When SrPd2GaSn in P4/nmm is calculated with DFT-r2SCAN, the mean density of states in a window of roughly ±0.2 eV centred on E_F is 0.541 states/eV per atom.
When an isolated sheet of SnHf3Se6Te2 in Cm, #8 (1 ML) is calculated with rev-vdW-DF2, the mean density of states in a window of roughly ±0.2 eV centred on E_F is 0.172 states/eV per atom.
When the (001) surface of PdSrSi in P213, #198 (9.7 Å slab) is calculated with SCAN+rVV10, the mean density of states in a window of roughly ±0.2 eV centred on E_F is 0.560 states/eV per atom.
We ran DFT-HSE06 on AlCu7 in R-3m, #166 and found that its mean density of states in a window of roughly ±0.2 eV centred on E_F is 0.222 states/eV per atom.
We ran optB86b-vdW on the (101) surface of ZnFeTi4 in P4/mmm, #123 (11.3 Å slab) and found that its mean density of states in a window of roughly ±0.2 eV centred on E_F is 0.906 states/eV per atom.
We ran DFT-HSE06 on the (10-10) surface of Nb2RhAl3 in P63/mmc (13.5 Å film) and found that its mean density of states in a window of roughly ±0.2 eV centred on E_F is 0.355 states/eV per atom.
We ran r²SCAN+D3(BJ)-ATM on MoNb7 in I4/mmm, #139 and found that its mean density of states in a window of roughly ±0.2 eV centred on E_F is 1.239 states/eV per atom.
When the (10-10) surface of La3BiSe2 in P-3m1 (15.2 Å film) is calculated with DFT-r2SCAN, the mean density of states in a window of roughly ±0.2 eV centred on E_F is 0.548 states/eV per atom.
We ran DFT-PBEsol on the (010) surface of CuV5 in Cmmm, #65 (18.0 Å slab) and found that its mean density of states in a window of roughly ±0.2 eV centred on E_F is 1.407 states/eV per atom.
When the (100) surface of Ga3PtBa in I4mm, #107 (8.9 Å slab) is calculated with optB88-vdW (remark: doubtful), the mean density of states in a window of roughly ±0.2 eV centred on E_F is 0.520 states/eV per atom.
When the (001) surface of PtMg2Sr in Cmcm, #63 (12.2 Å slab) is calculated with DFT-r2SCAN, the mean density of states in a window of roughly ±0.2 eV centred on E_F is 0.504 states/eV per atom.
When the (10-10) surface of Al6Zn2Ni in P-62m, #189 (6.0 Å slab) is calculated with DFT-HSE06, the mean density of states in a window of roughly ±0.2 eV centred on E_F is 0.283 states/eV per atom.